DFT results

Within derived from G₀W₀@HSE06, Ba7O2(O2)5 (I4mm) is found to have a G0W0 correction to the HSE06 band gap of 1.16 eV.